| compound | symmetry | method | result |
|---|---|---|---|
| actinium niobium oxide AcNb2O6 | P4/mmm | r2SCAN | ρ_calc 6.57 g cm⁻³; E_hull (compound itself excluded from the hull) 22 meV per atom; cohesive energy per atom 6.89 eV/atom; electronic DOS g(EF) 0.28 per eV per atom |
| CaY2Au6 intermetallic | I4/mmm | r2SCAN | ρ_calc 12.33 g cm⁻³; E_hull (compound itself excluded from the hull) 23 meV per atom; cohesive energy per atom 4.25 eV/atom; electronic DOS g(EF) 0.35 per eV per atom |
| Lu3HfPt4Sn4 intermetallic | I-42m | r2SCAN | ρ_calc 11.95 g cm⁻³; E_hull (compound itself excluded from the hull) 13 meV per atom; cohesive energy per atom 5.70 eV/atom; electronic DOS g(EF) 0.60 per eV per atom |
| In6Ga intermetallic | Pbcm | r2SCAN | ρ_calc 7.01 g cm⁻³; cohesive energy per atom 2.45 eV/atom; electronic DOS g(EF) 0.41 per eV per atom |